Computed values

- Cu Σ11(332) grain boundary: r²SCAN (on a learned potential's structure, mesh ang: 45) boundary energy 0.79 J/m²